DFT results

* α-cristobalite SiO2(101) surface with 4.9 single silanol groups per nm², gain peak (mostly the O-H stretch of hydrogen-bonded OH bonded to Si; the lower in wavenumber of 2 such) in the infrared difference spectrum (after less before, reacting groups only, field normal to the surface, 20 cm-1 line width) of the step Hf-O-H* + InMe3 → Hf-O-InMe2* + CH4 (earlier: HfCl4 binds at O-H and loses Cl as HCl, then H2O replaces the grafted group's Cl with OH, releasing HCl (three times)), A_cell = 1.6 nm²: r2SCAN+rVV10 (remark: such values missed their lab check in r2SCAN+rVV10; the product may have lower forms) vibrational frequency in the harmonic approximation 2965 cm^-1